ordered BiSbSe0.5Te2.5 (space group Imm2) by OFR2 (remark: doubtful: it includes the strain energy of another functional's geometry) -> energy of mixing from Sb4SeTe5 and Bi4SeTe5 in the Imm2 structure -0.390 meV/atom